r²SCAN molecular dynamics predicts that one impact of a neutral 15 eV Ar atom on amorphous SiO2 surface with a free OH density of 1.4 nm⁻² (incident along the normal, aimed at a point 0.1 Å from the middle of the widest gap between the top atoms, on a line that passes 0.78 Å from O 3.4 Å below the top and 1.48 Å from Si 3.7 Å below the top, slab at 0 K) (remark: not checked against measurements; one trajectory, not a mean; a learned potential made the glass) has an exit angle of the reflected Ar (from the normal) of 16 degrees and a scattering angle of the reflected Ar (from its incident direction) of 164 degrees.
r²SCAN molecular dynamics predicts that one impact of a neutral 5 eV Ar atom on graphite(0001) (incident at 45° from the normal, on a line that passes 1.90 Å from C at the top and 1.47 Å from C at the top, slab at 0 K) (remark: not checked against measurements; one trajectory, not a mean) has an exit angle of the reflected Ar (from the normal) of 58 degrees and a scattering angle of the reflected Ar (from its incident direction) of 77 degrees.
r²SCAN molecular dynamics predicts that one impact of a neutral 50 eV Ar atom on bare Si0.5Ge0.5(100), with buckled dimers (p(2×2)) (incident at 75° from the normal, on a line that passes 1.98 Å from Ge at the top and 1.95 Å from Si 0.9 Å below the top, slab at 0 K) (remark: not checked against measurements; one trajectory, not a mean) has an exit angle of the reflected Ar (from the normal) of 79 degrees and a scattering angle of the reflected Ar (from its incident direction) of 27 degrees.